| Crystal | Symmetry | Case | Functional | Remark | Result |
|---|---|---|---|---|---|
| trigonal SnCdS | P3m1 | +2.4% (0001) biaxial strain | HSE06 hybrid DFT | - | density of states within about 0.2 eV of the Fermi level 0.262 states/eV per atom; mean Fermi velocity 7.282 10⁵ m/s |
| MnAlB | Cmmm | - | DFT (PBEsol) | - | volume 10.8 Å³ per atom |
| monoclinic SiGe5N8 | Pm | - | M06-2X | - | calculated band gap 7.49 eV |
| SnC2O4 | C2/c | -1.5% biaxial strain in the (001) plane, other dimensions held | r²SCAN+rVV10 | - | energy relative to the unstrained cell 1.931 meV/atom; mean in-plane stress, positive in tension -1.073 GPa |
| KBaBi | P-62m | - | DFT (PBEsol) | without LO-TO splitting | highest zone-center phonon 149 cm⁻¹ |
| tetragonal NbHfPbSrO6 | P4/nmm | - | DFT (PBEsol) | - | density of states within about 0.4 eV of the Fermi level 0.346 states/eV per atom |
| triclinic C42H24N16O2 | P-1 | - | r²SCAN+D3(BJ) | - | shear modulus (Hill average) 5.89 GPa; Young's modulus (Hill average) 15.62 GPa; Poisson's ratio (Hill average) 0.327 |
| monoclinic Al2SeSCl2 | Pm | [010] axis strained uniaxially by +2.4% | QSGW | - | calculated band gap 6.14 eV |
| trigonal ZnBaO2 | P3121 | -2.4% (10-10) biaxial strain | optB88-vdW | - | electron effective mass 0.37 electron masses |
| L12 Pd3Ti | - | (111)-plane biaxial strain: +2.4%, cell clamped out of plane | DFT-LDA | doubtful: the average over energy may be far from the value at the Fermi level itself, and can even change the other way | density of states within about 0.2 eV of the Fermi level 0.615 states/eV per atom; mean Fermi velocity 1.992 10⁵ m/s |
| orthorhombic SnAu2SrBa | Imm2 | ordered, space group Imm2, 47% unlike pairs | r2SCAN meta-GGA | - | volume 28.9 Å³ per atom |
| Tm2PdPtSb2 | P-4m2 | - | DFT (PBEsol) | - | spin polarisation near the Fermi level -88.84 %; largest spin moment on one atom 1.502 μB |